At the binary-encounter-Bethe (BEB) theory on Hartree-Fock orbitals with an ωB97M-V threshold level, gaseous MnH (name: manganese monohydride) (remark: not checked against measurements; Hartree-Fock's electronic state may differ from DFT's; a ground state's spin is unsure) shows a total ionization cross section at an incident electron energy of 50 eV of 4.75 Å², a total ionization cross section at an incident electron energy of 70 eV of 4.64 Å², a total ionization cross section at an incident electron energy of 100 eV of 4.32 Å², a total ionization cross section at an incident electron energy of 200 eV of 3.38 Å², a total ionization cross section at an incident electron energy of 500 eV of 2.06 Å² and a total ionization cross section at an incident electron energy of 1000 eV of 1.29 Å². According to binary-encounter-Bethe (BEB) theory on Hartree-Fock orbitals with an ωB97M-V threshold, gaseous ZrCl2(NMe2) (name: dichloro(dimethylamido)zirconium) (remark: not checked against measurements; Hartree-Fock's electronic state may differ from DFT's) has a total ionization cross section at an incident electron energy of 50 eV of 17.0 Å², a total ionization cross section at an incident electron energy of 70 eV of 17.9 Å², a total ionization cross section at an incident electron energy of 100 eV of 17.4 Å², a total ionization cross section at an incident electron energy of 200 eV of 13.7 Å², a total ionization cross section at an incident electron energy of 500 eV of 7.96 Å² and a total ionization cross section at an incident electron energy of 1000 eV of 4.81 Å². At the binary-encounter-Bethe (BEB) theory on Hartree-Fock orbitals with an ωB97M-V threshold level, gaseous PMe2 (name: dimethylphosphorus) (remark: not checked against measurements) shows a total ionization cross section at an incident electron energy of 50 eV of 9.46 Å², a total ionization cross section at an incident electron energy of 70 eV of 9.74 Å², a total ionization cross section at an incident electron energy of 100 eV of 9.24 Å², a total ionization cross section at an incident electron energy of 200 eV of 7.06 Å², a total ionization cross section at an incident electron energy of 500 eV of 4.01 Å² and a total ionization cross section at an incident electron energy of 1000 eV of 2.40 Å². According to binary-encounter-Bethe (BEB) theory on Hartree-Fock orbitals with an ωB97M-V threshold, gaseous Ru(CO)3(NMe3) (name: tricarbonyl(trimethylamine)ruthenium) (remark: not checked against measurements; Hartree-Fock's electronic state may differ from DFT's) has a total ionization cross section at an incident electron energy of 50 eV of 21.1 Å², a total ionization cross section at an incident electron energy of 70 eV of 23.1 Å², a total ionization cross section at an incident electron energy of 100 eV of 23.2 Å², a total ionization cross section at an incident electron energy of 200 eV of 19.3 Å², a total ionization cross section at an incident electron energy of 500 eV of 11.8 Å² and a total ionization cross section at an incident electron energy of 1000 eV of 7.26 Å². At the binary-encounter-Bethe (BEB) theory on Hartree-Fock orbitals with an ωB97M-V threshold level, gaseous Zr(NMe2)2(OH)2 (name: bis(dimethylamido)dihydroxozirconium) (remark: not checked against measurements; Hartree-Fock's electronic state may differ from DFT's) shows a total ionization cross section at an incident electron energy of 50 eV of 21.3 Å², a total ionization cross section at an incident electron energy of 70 eV of 23.0 Å², a total ionization cross section at an incident electron energy of 100 eV of 22.8 Å², a total ionization cross section at an incident electron energy of 200 eV of 18.6 Å², a total ionization cross section at an incident electron energy of 500 eV of 11.1 Å² and a total ionization cross section at an incident electron energy of 1000 eV of 6.79 Å². At the binary-encounter-Bethe (BEB) theory on Hartree-Fock orbitals with an ωB97M-V threshold level, gaseous Mn(MeCp) (name: (methylcyclopentadienyl)manganese) (remark: not checked against measurements; Hartree-Fock's electronic state may differ from DFT's) shows a total ionization cross section at an incident electron energy of 50 eV of 16.4 Å², a total ionization cross section at an incident electron energy of 70 eV of 17.1 Å², a total ionization cross section at an incident electron energy of 100 eV of 16.5 Å², a total ionization cross section at an incident electron energy of 200 eV of 13.1 Å², a total ionization cross section at an incident electron energy of 500 eV of 7.82 Å² and a total ionization cross section at an incident electron energy of 1000 eV of 4.78 Å². At the binary-encounter-Bethe (BEB) theory on Hartree-Fock orbitals with an ωB97M-V threshold level, gaseous Zr(MeCp)2 (name: bis(methylcyclopentadienyl)zirconium) (remark: not checked against measurements; Hartree-Fock's electronic state may differ from DFT's) shows a total ionization cross section at an incident electron energy of 50 eV of 31.6 Å², a total ionization cross section at an incident electron energy of 70 eV of 32.9 Å², a total ionization cross section at an incident electron energy of 100 eV of 31.7 Å², a total ionization cross section at an incident electron energy of 200 eV of 24.7 Å², a total ionization cross section at an incident electron energy of 500 eV of 14.4 Å² and a total ionization cross section at an incident electron energy of 1000 eV of 8.68 Å². At the binary-encounter-Bethe (BEB) theory on Hartree-Fock orbitals with an ωB97M-V threshold level, gaseous Ti(NEt2) (name: (diethylamido)titanium) (remark: not checked against measurements; its ionization threshold is unsure; Hartree-Fock's electronic state may differ from DFT's; a ground state's spin is unsure) shows a total ionization cross section at an incident electron energy of 50 eV of 16.9 Å², a total ionization cross section at an incident electron energy of 70 eV of 17.6 Å², a total ionization cross section at an incident electron energy of 100 eV of 17.0 Å², a total ionization cross section at an incident electron energy of 200 eV of 13.4 Å², a total ionization cross section at an incident electron energy of 500 eV of 7.85 Å² and a total ionization cross section at an incident electron energy of 1000 eV of 4.76 Å². According to binary-encounter-Bethe (BEB) theory on Hartree-Fock orbitals with an ωB97M-V threshold, gaseous GaMe(NMe2) (name: (dimethylamido)(methyl)gallium) (remark: not checked against measurements) has a total ionization cross section at an incident electron energy of 50 eV of 13.2 Å², a total ionization cross section at an incident electron energy of 70 eV of 13.9 Å², a total ionization cross section at an incident electron energy of 100 eV of 13.6 Å², a total ionization cross section at an incident electron energy of 200 eV of 10.9 Å², a total ionization cross section at an incident electron energy of 500 eV of 6.56 Å² and a total ionization cross section at an incident electron energy of 1000 eV of 4.06 Å². At the binary-encounter-Bethe (BEB) theory on Hartree-Fock orbitals with an ωB97M-V threshold level, gaseous SnMe3(OPh) (name: trimethyl(phenoxo)tin) (remark: not checked against measurements) shows a total ionization cross section at an incident electron energy of 50 eV of 24.7 Å², a total ionization cross section at an incident electron energy of 70 eV of 26.2 Å², a total ionization cross section at an incident electron energy of 100 eV of 25.4 Å², a total ionization cross section at an incident electron energy of 200 eV of 20.1 Å², a total ionization cross section at an incident electron energy of 500 eV of 11.8 Å² and a total ionization cross section at an incident electron energy of 1000 eV of 7.11 Å². According to binary-encounter-Bethe (BEB) theory on Hartree-Fock orbitals with an ωB97M-V threshold, gaseous Bi(OH) (name: hydroxobismuth) (remark: not checked against measurements) has a total ionization cross section at an incident electron energy of 50 eV of 6.52 Å², a total ionization cross section at an incident electron energy of 70 eV of 6.57 Å², a total ionization cross section at an incident electron energy of 100 eV of 6.17 Å², a total ionization cross section at an incident electron energy of 200 eV of 4.71 Å², a total ionization cross section at an incident electron energy of 500 eV of 2.70 Å² and a total ionization cross section at an incident electron energy of 1000 eV of 1.62 Å². At the binary-encounter-Bethe (BEB) theory on Hartree-Fock orbitals with an ωB97M-V threshold level, gaseous TiCpBr2 (name: dibromo(cyclopentadienyl)titanium) (remark: not checked against measurements; Hartree-Fock's electronic state may differ from DFT's) shows a total ionization cross section at an incident electron energy of 50 eV of 20.7 Å², a total ionization cross section at an incident electron energy of 70 eV of 21.5 Å², a total ionization cross section at an incident electron energy of 100 eV of 20.6 Å², a total ionization cross section at an incident electron energy of 200 eV of 16.0 Å², a total ionization cross section at an incident electron energy of 500 eV of 9.28 Å² and a total ionization cross section at an incident electron energy of 1000 eV of 5.60 Å². According to binary-encounter-Bethe (BEB) theory on Hartree-Fock orbitals with an ωB97M-V threshold, gaseous MgCp (name: (cyclopentadienyl)magnesium) (remark: not checked against measurements) has a total ionization cross section at an incident electron energy of 50 eV of 13.9 Å², a total ionization cross section at an incident electron energy of 70 eV of 14.1 Å², a total ionization cross section at an incident electron energy of 100 eV of 13.3 Å², a total ionization cross section at an incident electron energy of 200 eV of 10.1 Å², a total ionization cross section at an incident electron energy of 500 eV of 5.79 Å² and a total ionization cross section at an incident electron energy of 1000 eV of 3.47 Å². According to binary-encounter-Bethe (BEB) theory on Hartree-Fock orbitals with an ωB97M-V threshold, gaseous SiH2Et (name: ethyldihydridosilicon) (remark: not checked against measurements) has a total ionization cross section at an incident electron energy of 50 eV of 9.52 Å², a total ionization cross section at an incident electron energy of 70 eV of 9.80 Å², a total ionization cross section at an incident electron energy of 100 eV of 9.29 Å², a total ionization cross section at an incident electron energy of 200 eV of 7.08 Å², a total ionization cross section at an incident electron energy of 500 eV of 4.02 Å² and a total ionization cross section at an incident electron energy of 1000 eV of 2.40 Å². According to binary-encounter-Bethe (BEB) theory on Hartree-Fock orbitals with an ωB97M-V threshold, gaseous W(CO)4(NH3) (name: amminetetracarbonyltungsten) (remark: not checked against measurements; Hartree-Fock's electronic state may differ from DFT's) has a total ionization cross section at an incident electron energy of 50 eV of 17.8 Å², a total ionization cross section at an incident electron energy of 70 eV of 19.3 Å², a total ionization cross section at an incident electron energy of 100 eV of 19.3 Å², a total ionization cross section at an incident electron energy of 200 eV of 16.1 Å², a total ionization cross section at an incident electron energy of 500 eV of 9.81 Å² and a total ionization cross section at an incident electron energy of 1000 eV of 6.05 Å². According to binary-encounter-Bethe (BEB) theory on Hartree-Fock orbitals with an ωB97M-V threshold, gaseous Ta(O)Me (name: methyloxotantalum) (remark: not checked against measurements; Hartree-Fock's electronic state may differ from DFT's; spin-contaminated) has a total ionization cross section at an incident electron energy of 50 eV of 9.27 Å², a total ionization cross section at an incident electron energy of 70 eV of 9.63 Å², a total ionization cross section at an incident electron energy of 100 eV of 9.30 Å², a total ionization cross section at an incident electron energy of 200 eV of 7.37 Å², a total ionization cross section at an incident electron energy of 500 eV of 4.35 Å² and a total ionization cross section at an incident electron energy of 1000 eV of 2.65 Å². According to binary-encounter-Bethe (BEB) theory on Hartree-Fock orbitals with an ωB97M-V threshold, gaseous C5Me5H (name: pentamethylcyclopentadiene) (remark: not checked against measurements) has a total ionization cross section at an incident electron energy of 50 eV of 22.9 Å², a total ionization cross section at an incident electron energy of 70 eV of 24.4 Å², a total ionization cross section at an incident electron energy of 100 eV of 23.7 Å², a total ionization cross section at an incident electron energy of 200 eV of 18.7 Å², a total ionization cross section at an incident electron energy of 500 eV of 10.9 Å² and a total ionization cross section at an incident electron energy of 1000 eV of 6.60 Å². At the binary-encounter-Bethe (BEB) theory on Hartree-Fock orbitals with an ωB97M-V threshold level, gaseous SiBr (name: bromosilylidyne radical) (remark: not checked against measurements) shows a total ionization cross section at an incident electron energy of 50 eV of 8.17 Å², a total ionization cross section at an incident electron energy of 70 eV of 7.98 Å², a total ionization cross section at an incident electron energy of 100 eV of 7.26 Å², a total ionization cross section at an incident electron energy of 200 eV of 5.23 Å², a total ionization cross section at an incident electron energy of 500 eV of 2.85 Å² and a total ionization cross section at an incident electron energy of 1000 eV of 1.67 Å². At the binary-encounter-Bethe (BEB) theory on Hartree-Fock orbitals with an ωB97M-V threshold level, gaseous Al(iPr)Cl (name: chloro(isopropyl)aluminium) (remark: not checked against measurements) shows a total ionization cross section at an incident electron energy of 50 eV of 14.0 Å², a total ionization cross section at an incident electron energy of 70 eV of 14.5 Å², a total ionization cross section at an incident electron energy of 100 eV of 13.8 Å², a total ionization cross section at an incident electron energy of 200 eV of 10.6 Å², a total ionization cross section at an incident electron energy of 500 eV of 6.06 Å² and a total ionization cross section at an incident electron energy of 1000 eV of 3.63 Å². At the binary-encounter-Bethe (BEB) theory on Hartree-Fock orbitals with an ωB97M-V threshold level, gaseous LuMe2 (name: dimethyllutetium) (remark: not checked against measurements; Hartree-Fock's electronic state may differ from DFT's) shows a total ionization cross section at an incident electron energy of 50 eV of 10.7 Å², a total ionization cross section at an incident electron energy of 70 eV of 10.9 Å², a total ionization cross section at an incident electron energy of 100 eV of 10.4 Å², a total ionization cross section at an incident electron energy of 200 eV of 8.34 Å², a total ionization cross section at an incident electron energy of 500 eV of 5.21 Å² and a total ionization cross section at an incident electron energy of 1000 eV of 3.37 Å². At the binary-encounter-Bethe (BEB) theory on Hartree-Fock orbitals with an ωB97M-V threshold level, gaseous Mo(C6H6)(CO) (name: (benzene)(carbonyl)molybdenum) (remark: not checked against measurements; Hartree-Fock's electronic state may differ from DFT's) shows a total ionization cross section at an incident electron energy of 50 eV of 21.5 Å², a total ionization cross section at an incident electron energy of 70 eV of 22.5 Å², a total ionization cross section at an incident electron energy of 100 eV of 21.9 Å², a total ionization cross section at an incident electron energy of 200 eV of 17.3 Å², a total ionization cross section at an incident electron energy of 500 eV of 10.2 Å² and a total ionization cross section at an incident electron energy of 1000 eV of 6.20 Å². According to binary-encounter-Bethe (BEB) theory on Hartree-Fock orbitals with an ωB97M-V threshold, gaseous Cu(NMe2)2 (name: bis(dimethylamido)copper) (remark: not checked against measurements; its ionization threshold is unsure; Hartree-Fock's electronic state may differ from DFT's) has a total ionization cross section at an incident electron energy of 50 eV of 17.6 Å², a total ionization cross section at an incident electron energy of 70 eV of 18.8 Å², a total ionization cross section at an incident electron energy of 100 eV of 18.6 Å², a total ionization cross section at an incident electron energy of 200 eV of 15.2 Å², a total ionization cross section at an incident electron energy of 500 eV of 9.27 Å² and a total ionization cross section at an incident electron energy of 1000 eV of 5.74 Å². At the binary-encounter-Bethe (BEB) theory on Hartree-Fock orbitals with an ωB97M-V threshold level, gaseous LuMe (name: methyllutetium) (remark: not checked against measurements; Hartree-Fock's electronic state may differ from DFT's) shows a total ionization cross section at an incident electron energy of 50 eV of 8.47 Å², a total ionization cross section at an incident electron energy of 70 eV of 8.46 Å², a total ionization cross section at an incident electron energy of 100 eV of 7.97 Å², a total ionization cross section at an incident electron energy of 200 eV of 6.28 Å², a total ionization cross section at an incident electron energy of 500 eV of 3.93 Å² and a total ionization cross section at an incident electron energy of 1000 eV of 2.56 Å². At the binary-encounter-Bethe (BEB) theory on Hartree-Fock orbitals with an ωB97M-V threshold level, gaseous Ir(dmae) (name: (2-dimethylaminoethoxo)iridium) (remark: not checked against measurements; Hartree-Fock's electronic state may differ from DFT's) shows a total ionization cross section at an incident electron energy of 50 eV of 21.0 Å², a total ionization cross section at an incident electron energy of 70 eV of 22.2 Å², a total ionization cross section at an incident electron energy of 100 eV of 21.6 Å², a total ionization cross section at an incident electron energy of 200 eV of 17.4 Å², a total ionization cross section at an incident electron energy of 500 eV of 10.3 Å² and a total ionization cross section at an incident electron energy of 1000 eV of 6.27 Å².